DFT results

At the r2SCAN meta-GGA level, W2GeSi (Fm-3m, #225) shows a density of 13.34 g/cm3, a mean nearest-neighbour (NN) spacing of 2.665 Å, an a-axis lattice constant of 6.155 Å and a mean bond length between the W site and its 8 nearest neighbours of 2.665 Å.

At the rVV10 level, Sc2O2Se (P-3m1, #164) shows a formation energy from the elements of -3.07 eV/atom.